First-principles data

Compound	Space group	Case	Theory	Remark	Result
gas-phase ion-pair formation e⁻ + Mo(NtBu)(OH) → Mo(OH)⁻ + NtBu⁺ (rearranged) + e⁻	-	-	r2SCAN-D4//ωB97X-D3(BJ)	not checked against measurements	minimum energy thermochemically required for the reaction at 0 K 10.14 eV
cubic copper	No. 225	pair of substitutional Si and F atoms on the Cu sublattice, 108-site supercell, 3.97 Å apart, on lattice sites 3.57 Å apart, sharing no host neighbours	DFT-r2SCAN	-	minimum F-Cu distance 2.22 Å; F off-site displacement 0.45 Å
C vacancy near the interface of SiO2 on 4H-SiC(11-20)	-	0.8 Å into the 4H-SiC from interface 2, at a site bonded to 1 O + 3 Si	DFT-HSE06	one site in one model; the defect moves or rebonds away from this site; includes a wider rearrangement of the stack; this method missed its lab check	thermodynamic transition level ε(+2/0) relative to the 4H-SiC valence band maximum 2.19 eV; depth of the +2/0 charge transition level below the conduction band edge of 4H-SiC 0.94 eV; thermodynamic transition level ε(+2/0) relative to the valence band maximum of amorphous SiO2 4.30 eV; trap depth below the conduction band of amorphous SiO2, +2/0 transition 3.17 eV
clean monoclinic HfO2(-111) slab	-	Si atom (bonded to N and 3 C; one of 2 alike) of intact adsorbed SiMe3(NHSiMe3), surface coverage 0.76 nm⁻²	HSE06 ΔSCF on r2SCAN+rVV10 geometries	its lab check passed, but had no case like this; at best metastable, as a reacted form is lower	Si 2p3/2 core ionization energy (relative to the vacuum level of the surface with no adsorbate, calibrated using one experimental peak) 106.42 eV